cubic F3NO in Pa-3 (element: F) was studied in BSE on r2SCAN, where its BSE depth of the lowest-energy F K-edge XAS peak below the CBM equals 7.1 eV and its linear dichroism in F K-edge XAS equals 0.00 Mb.